Computed values

rev-vdW-DF2 run on cleavage of Si2Cl6* to 2 SiCl3* on Si-terminated tetragonal MoSi2(112) at 4.8 nm⁻² I precoverage, cell cross-section 1.24 nm^2 (remark: the barrier may be too high, as the path starts above the reactants' lowest state; the surface itself rearranges; the layer rearranges into a higher form than its reference, and a lower one may exist) finished: Si-Si distance in the transition state (breaking bond) = 2.85 Å, magnitude of the transition state's imaginary frequency (rigid slab) = 73 cm-1, net Bader charge on the adsorbate in the transition state = -0.81 e, zero-point correction to the forward barrier = -0.04 eV